Task: estimate the r²SCAN result for the (010) surface of Sr2NdSbO6 (P21/c) (ending in O over O and SrO).
Answer: surface energy σ 1.2 J m⁻²

Q: What does r²SCAN give for a random alloy of In0.75Sc0.25N (P63mc)?
A: The formation energy from the elements is -0.5 eV per atom.